First-principles data

formula	symmetry	system	theory	result
BaPt	P63/mmc	holes	HSE06 with spin–orbit coupling	S at carrier concentration 1e+18 cm⁻³ and T = 900 K -21 μV/K; S at carrier concentration 1e+19 cm⁻³ and T = 900 K -21 μV/K; S at carrier concentration 1e+20 cm⁻³ and T = 900 K -16 μV/K; S at carrier concentration 1e+21 cm⁻³ and T = 900 K 37 μV/K
NiGaV3Se8	R3m	at 300 K	r2SCAN	50% thermal conductivity accumulation frequency at 100 nm grain size 47 cm⁻¹; 90% thermal conductivity accumulation frequency at 100 nm grain size 97 cm⁻¹